Computed values

Zr4HfSe10 (space group R-3m)
functional: DFT (PBEsol)
E_f: -1.09 eV per atom

La3Ir4Fe4B6 (space group Fmm2)
functional: SevenNet-0 (machine-learned potential)
E_f: -0.53 eV per atom

Ga2SbF (space group R-3m)
functional: PET-MAD-S 1.6 (machine-learned potential)
E_f: -0.58 eV per atom

rhombohedral Sb2Se3 (space group R-3m)
functional: DFT-LDA
E_f: -0.23 eV per atom
expt.: Sb2Se3 (orthorhombic, Pnma): formation enthalpy -127.6 kJ/mol, or -0.2645 eV/atom (298 K)

Nb2BiNaO6 (space group P4mm)
functional: DFT (PBE)
E_f: -2.09 eV per atom

Ca2K2AsP (space group P4mm)
functional: DFT (PBE)
E_f: -0.83 eV per atom

CdCrTe2 (space group R3m)
functional: SCAN
remark: doubtful: it includes the strain energy of another functional's geometry
E_f: -0.26 eV per atom

NbTaSb2 (space group Imm2)
functional: DFT (PBE)
E_f: -0.07 eV per atom

NbSnSr2O6 (space group P4/mmm)
functional: DFT (PBE)
remark: doubtful: it includes the strain energy of another functional's geometry
E_f: -2.39 eV per atom

TiNbVN3 (space group P-6m2), P-6m2 order with 0% unlike pairs
functional: PET-OMat-S (machine-learned potential)
E_f: -1.25 eV per atom

ZnSiN2 (space group P-6m2)
functional: r2SCAN+D3(BJ)
remark: doubtful
E_f: 0.28 eV per atom

TiAl2SrO6 (space group P4/mmm)
functional: MACE-MPA-0 (machine-learned potential)
E_f: -2.75 eV per atom

Pd2LaSb2 (space group P4/nmm)
functional: LAK
remark: doubtful: it includes the strain energy of another functional's geometry
E_f: -0.83 eV per atom

VHfO4 (space group Pc)
functional: DFT (PBE)
E_f: -2.91 eV per atom

LiInO (space group P4/mmm)
functional: DFT (PBEsol)
E_f: -1.18 eV per atom

GaGe2SbSe5 (space group P3m1)
functional: DFT-LDA
remark: doubtful: it includes the strain energy of another functional's geometry
E_f: -0.28 eV per atom